DFT results

Task: estimate the r²SCAN on HSE06 geometries result for Hf_i in monoclinic hafnium oxide (charge -1, spin 1/2, about C1 symmetry, nucleus: O with 4 Hf at 2.14 to 2.28 Å, 3.55 Å from the atom with the most spin).
Answer: quadrupolar coupling constant χ of oxygen-17 0.39 MHz and Voronoi spin population of the atom 0.042 electrons

Task: estimate the r²SCAN on HSE06 geometries result for Ni on Ga's site in beta-Ga2O3 (C2/m) (charge -1, spin 1, on the Ga site with 6 O at a mean 2.00 Å, about Cs symmetry, nucleus: O with 2 Ga at 1.80 to 1.90 Å and 1 Ni at 2.03 Å, 2.03 Å from the atom with the most spin, mean of 2 alike).
Answer: quadrupolar coupling constant χ of oxygen-17 4.54 MHz and Voronoi spin population of the atom 0.051 electrons

Task: estimate the r²SCAN on HSE06 geometries result for Ge on Hf's site in HfSiO4 (I41/amd) (charge -1, spin 1/2, about C2v symmetry, nucleus: O with 1 Si at 1.63 Å, 1 Ge at 2.07 Å and 1 Hf at 2.23 Å, 2.07 Å from the atom with the most spin, mean of 2 alike) (remark: this charge is never the stable one; the sign means little, as η is near 1).
Answer: quadrupolar coupling constant χ of oxygen-17 3.88 MHz

Task: estimate the r²SCAN on HSE06 geometries result for N on O's site in α-quartz SiO2 (P3221) (charge 0, spin 1/2, about C1 symmetry, nucleus: O with 2 Si at 1.61 Å, 2.69 Å from the atom with the most spin, the higher in isotropic coupling's size of 2 such).
Answer: quadrupolar coupling constant χ of oxygen-17 -5.00 MHz and Voronoi spin population of the atom 0.039 electrons

Task: estimate the r²SCAN on HSE06 geometries result for a F_O-V_Al pair in alpha-alumina (R-3c, rhombohedral) (charge -1, spin 1/2, about C1 symmetry, nucleus: O with 3 Al at 1.87 to 1.94 Å, with the most spin).
Answer: quadrupolar coupling constant χ of oxygen-17 -11.1 MHz and Voronoi spin population of the atom 0.693 electrons

Q: What does PBEsol on HSE06 geometries give for N on O's site in monoclinic ZrO2 (P21/c) (charge 0, spin 1/2, on the O site with 3 Zr at a mean 2.09 Å, about C1 symmetry, nucleus: O with 3 Zr at 2.05 to 2.15 Å, 2.83 Å from the atom with the most spin) (remark: this charge is never the stable one; the sign means little, as η is near 1)?
A: The quadrupolar coupling constant χ of oxygen-17 is -0.17 MHz.

Task: estimate the r²SCAN on HSE06 geometries result for Si on Hf's site in HfZrO4 (Pc) (polar orthorhombic phase, Hf and Zr in alternate (001) planes, charge -1, spin 1/2, about C1 symmetry, nucleus: O with 1 Si at 1.69 Å and 2 Zr at 2.09 to 2.27 Å, 1.69 Å from the atom with the most spin).
Answer: quadrupolar coupling constant χ of oxygen-17 -3.33 MHz and Voronoi spin population of the atom 0.037 electrons

Task: estimate the r²SCAN on HSE06 geometries result for an O_N-H_i pair in sinoite (disilicon dinitride oxide) (charge +1, spin 1/2, about C1 symmetry, nucleus: O with 2 Si at 1.61 to 1.62 Å, 2.42 Å from the atom with the most spin) (remark: this charge is never the stable one).
Answer: quadrupolar coupling constant χ of oxygen-17 -5.10 MHz and Voronoi spin population of the atom 0.023 electrons

Q: What does r²SCAN on HSE06 geometries give for V_Zn in zinc oxide (charge -1, spin 1/2, about Cs symmetry, nucleus: O with 4 Zn at 1.96 to 1.99 Å, 3.01 Å from the atom with the most spin, mean of 2 alike)?
A: The quadrupolar coupling constant χ of oxygen-17 is -0.58 MHz and the Voronoi spin population of the atom is 0.038 electrons.

Q: What does r²SCAN on HSE06 geometries give for Ge on In's site next to interstitial F in bixbyite In2O3 (Ia-3) (charge +1, spin 1/2, on the In site with 6 O at a mean 2.18 Å, about C1 symmetry, nucleus: O with 1 Ge at 2.00 Å and 3 In at 2.21 to 2.28 Å, 2.38 Å from the atom with the most spin) (remark: a lower, rearranged state exists)?
A: The quadrupolar coupling constant χ of oxygen-17 is -2.88 MHz and the Voronoi spin population of the atom is 0.159 electrons.

Task: estimate the r²SCAN on HSE06 geometries result for Pt_Ga in IGZO (P2/m, monoclinic) (Ga and Zn ordered in rows, charge 0, spin 1/2, about Cs symmetry, nucleus: O with 2 Zn at 1.97 Å, 1 Ga at 2.02 Å and 1 Pt at 2.18 Å, 2.18 Å from the atom with the most spin).
Answer: quadrupolar coupling constant χ of oxygen-17 -4.39 MHz and Voronoi spin population of the atom 0.233 electrons

Q: What does HSE06 give for W_Ti in rutile titanium dioxide (P42/mnm, tetragonal) (charge +1, spin 1/2, about D2h symmetry, nucleus: O with 2 Ti at 1.96 to 2.00 Å and 1 W at 1.98 Å, 1.98 Å from the atom with the most spin, mean of 4 alike) (remark: the sign means little, as η is near 1)?
A: The quadrupolar coupling constant χ of oxygen-17 is -1.72 MHz and the electric field gradient asymmetry parameter is 0.93.

Q: What does r²SCAN on HSE06 geometries give for V_O in A-type lanthanum oxide (charge -1, spin 1/2, on the O site with 6 La at a mean 2.73 Å, about C3v symmetry, nucleus: O with 4 La at 2.35 to 2.45 Å, 4.63 Å from the atom with the most spin, mean of 3 alike) (remark: this charge is never the stable one; the defect's images may have set the spin's place)?
A: The quadrupolar coupling constant χ of oxygen-17 is -0.44 MHz and the Voronoi spin population of the atom is 0.003 electrons.

Task: estimate the r²SCAN on HSE06 geometries result for N_O in rutile germanium dioxide (charge 0, spin 1/2, about C2v symmetry, nucleus: O with 3 Ge at 1.88 to 1.92 Å, 2.69 Å from the atom with the most spin, mean of 4 alike).
Answer: quadrupolar coupling constant χ of oxygen-17 7.64 MHz and Voronoi spin population of the atom 0.020 electrons

Task: estimate the r²SCAN on HSE06 geometries result for a V_Si-O_i pair in silicon (charge +1, spin 1/2, about C2v symmetry, nucleus: O with 2 Si at 1.71 Å, part of the defect, 3.23 Å from the atom with the most spin).
Answer: quadrupolar coupling constant χ of oxygen-17 -6.53 MHz and Voronoi spin population of the atom 0.063 electrons

Q: What does r²SCAN on HSE06 geometries give for a C_Si-O_N pair in β-silicon nitride (charge -2, spin 1/2, on the N site with 3 Si at a mean 1.74 Å, about C1 symmetry, nucleus: O with 2 Si at 1.59 to 1.64 Å, part of the defect, 2.4 Å from the atom with the most spin)?
A: The quadrupolar coupling constant χ of oxygen-17 is -4.89 MHz and the Voronoi spin population of the atom is 0.029 electrons.